Simulation summary

Crystal; Symmetry; Case; Theory; Result
cubic IrBaSb; #198; 193Ir nuclear gamma resonance (NGR) spectrum; r2SCAN+rVV10; isomer shift against Ir metal (Ir) 0.35 mm/s
orthorhombic Ir2Rh3Cr3; #71; 193Ir nuclear gamma resonance (NGR) spectrum; r²SCAN; isomer shift against Ir metal (Ir) 0.94 mm/s
orthorhombic AlGaIrCa; #36; 193Ir nuclear gamma resonance (NGR) spectrum; r²SCAN; isomer shift against Ir metal (Ir) 1.09 mm/s
orthorhombic IrBa4; #43; 193Ir nuclear gamma resonance (NGR) spectrum; r²SCAN; isomer shift against Ir metal (Ir) 3.03 mm/s
monoclinic Ag2IrSc8; #12; 193Ir nuclear gamma resonance (NGR) spectrum; r²SCAN; isomer shift against Ir metal (Ir) 2.39 mm/s
cubic IrRhZrSc; #216; 193Ir nuclear gamma resonance (NGR) spectrum; r²SCAN; "isomer shift against Ir metal (Ir) 1.91 mm/s; quadrupole splitting (Ir) 0.00 mm/s"
monoclinic InIrBa5; #15; 193Ir nuclear gamma resonance (NGR) spectrum; r²SCAN; isomer shift against Ir metal (Ir) 3.19 mm/s
rhombohedral IrYF6; #148; 193Ir nuclear gamma resonance (NGR) spectrum; r²SCAN; isomer shift against Ir metal (Ir) -3.25 mm/s